Formula, System, Method, Remark, Only stable charge state within the gap of amorphous InGaZn₄O₇ [e]
a-Al₂O₃/a-InGaZn₄O₇ interface with a nearby oxygen vacancy, "interface 1, depth 5.2 Å into a-Al₂O₃, 3 aluminum neighbors", HISS, one site in one model; shallow levels aren't counted; a nearby site is lower; a lower state of another sort isn't counted; includes a wider rearrangement of the stack; a lower structure may be missing, 2
Mg on Zn's site with added H near the interface of amorphous HfO2 on amorphous InGaZn4O7, 2.3 Å into the amorphous InGaZn4O7 from interface 1, HISS, one site in one model; shallow levels aren't counted, 1